Calculated properties

Compound & Space group & Functional & Volume [Å³/atom] \\
\hline
AlOBr & Pmmn & r²SCAN+D3(BJ) & 16 \\
Mg3Al2P4 & No. 15 & r²SCAN & 20 \\